DFT results

crystal & space group & system & method & result \\
\hline
GeSi$_{2}$N$_{4}$ & No. 6 & -1% uniaxial strain along [001] & GFN1-xTB (tight binding) & computed band gap 4.03 eV \\
SnSTe & No. 160 & - & PBE+D3(BJ) & volume 25.5 Å³ per atom \\
PtNi$_{5}$ & No. 10 & +2.25% uniaxial strain along [010] & MEAM (force field) & volume 11.8 Å³ per atom \\
ordered In$_{0.5}$Ga$_{0.5}$N & No. 115 & +3% uniaxial strain along [001] & SevenNet-l3i5 (machine-learned potential) & volume 13.9 Å³ per atom \\